Calculated properties

RuCoSr3O6 [C2/c, no. 15], 300 K; r2SCAN+U; lattice thermal conductivity (a) 3.5 W/(m K); lattice thermal conductivity (b) 3.0 W/(m K); lattice thermal conductivity (c) 2.9 W/(m K)
Cr4InMnSe8 [F-43m, no. 216], 300 K; r2SCAN (remark: metallic, and in good metals electrons carry most of the heat; the lattice part leaves out scattering by electrons, so may be too high); lattice thermal conductivity 6.6 W/(m K); isotopically pure lattice thermal conductivity 6.7 W/(m K); lattice thermal conductivity in 100 nm grains 3.5 W/(m K); lattice thermal diffusivity 3.8 mm²/s; isochoric heat capacity 1.74 MJ/(m³ K); heat capacity weighted anharmonic linewidth percent of frequency 0.77
SrBa3O4 [Cmmm, no. 65], hole-type charge carriers; HSE06 + SOC; Seebeck coefficient at 600 K (doping 1e+18 per cm³) 705 μV/K; Seebeck coefficient at 600 K (doping 1e+19 per cm³) 508 μV/K; Seebeck coefficient at 600 K (doping 1e+20 per cm³) 315 μV/K; Seebeck coefficient at 600 K (doping 1e+21 per cm³) 154 μV/K
SnCuYSe3 [P2_1/m, no. 11]; r2SCAN; isochoric specific heat at 298 K 0.285 J/(g K)